{"formula": "N4Na2UZr", "sg": "P2/m, #10", "xc": "DFT-r2SCAN", "electrons per atom (filled shells, U 6d)": 2.0, "band centre from the valence band top (filled shells, U 6d) [eV]": -3.19, "electrons per atom (filled shells, U 5f)": 2.6, "band centre from the valence band top (filled shells, U 5f) [eV]": -1.69, "electrons per atom (filled shells, Zr 4d)": 2.1, "band centre from the valence band top (filled shells, Zr 4d) [eV]": -2.81}
{"formula": "Eu2AgGa7", "sg": "P-4m2", "xc": "DFT-r2SCAN", "net magnetic moment [μB/atom]": 0.00}
{"formula": "Ca3InH2", "sg": "Cmcm", "xc": "DFT-r2SCAN", "field gradient Vzz (In) [×10²¹ V/m²]": -5.11, "field gradient's asymmetry (In)": 0.29, "quadrupole coupling size (In) [MHz]": 95.3, "highest NQR line (In) [MHz]": 15.8, "field gradient Vzz (H) [×10²¹ V/m²]": -0.05, "field gradient's asymmetry (H)": 0.59}
{"formula": "KLiReF6", "sg": "P-31c", "xc": "DFT-r2SCAN", "volume [Å³/atom]": 15.5}